mBEEF predicts that the (100) surface of HfTaAu [P4/nmm] (10.3 Å film) has an electron work function of 3.89 eV. DFT (PBEsol) gives the (010) surface plane of monoclinic Zr2CoGe2 [C2/m] (7.9 Å slab) an electron work function of 4.30 eV.